Calculated properties

Calculations on trigonal TlSrLaBr6 (P-31c, trigonal) with r²SCAN shifted to the HSE06 gap with spin–orbit coupling yield a long-wavelength refractive index of 1.81, an optical permittivity ε_opt of 3.26, a real refractive index (589 nm) of 1.85, a birefringence Δn at long wavelengths of 0.029, a 589 nm birefringence of 0.031 and a ν_d of 27. With r2SCAN, we obtain for tetragonal CaY4In5 (P4/mmm, tetragonal) a volume per atom of 26.8 Å^3/atom. Calculations on monoclinic AgVF5 (C2/c, monoclinic) with HSE06 yield a calculated band-gap energy of 2.53 eV. Calculations on monoclinic Sr3Rh2Sb4 (C2/m, monoclinic) with r²SCAN+rVV10 yield an average Bader charge of Sr of 1.37 e, an average Bader charge of Rh of -0.74 e and an average Bader charge of Sb of -0.65 e. Calculations on orthorhombic CaYIr2Al (Imm2, orthorhombic) with r2SCAN yield a real permittivity ε′ at 633 nm of -0.12 and an imaginary dielectric function ε_2(633 nm) of 14. Calculations on Rh(SO4)F (P-1) with r2SCAN yield an elastic constant C24 of -24.1 GPa, an elastic constant C25 of 13.4 GPa, an elastic constant C26 of -17.5 GPa, an elastic constant C34 of 6.1 GPa, an elastic constant C35 of -10.7 GPa and an elastic constant C36 of -10.7 GPa. With r2SCAN, we obtain for tetragonal CaY3Si8 (P-4m2, tetragonal) a PDOS(E_F) of calcium 3d orbitals per eV per atom of Ca of 0.26, a PDOS(E_F) of yttrium 4d orbitals per eV per atom of Y of 0.46 and a PDOS(E_F) of silicon 3p orbitals per eV per atom of Si of 0.19. Calculations on rhombohedral Li3Ce3PaS8 (R-3m, rhombohedral) with r2SCAN yield an n-type DOS effective mass of 1.1 m_e, an electron effective density of states (Nc) at 300 K of 2.9e+19 per cm³, a spacing of the two lowest conduction bands in the spin channel of the CBM of 0.05 eV, an energy separation to the opposite-spin conduction band minimum of 0.23 eV, a hole eff. mass of 21 m_e and a m*_DOS,h of 6.7 m_e.